formula  space group  system  functional  remark  result
In2AlAsSb2  No. 44  biaxially strained by -4.5% in the (001) plane  LDA  doubtful  energy relative to the unstrained structure 31.49 meV atom⁻¹
ScPb2TaO6  Amm2  +1% uniaxial strain along [001]  PBEsol  -  energy relative to the unstrained structure 0.570 meV atom⁻¹; uniaxial stress (tension positive) 1.349 GPa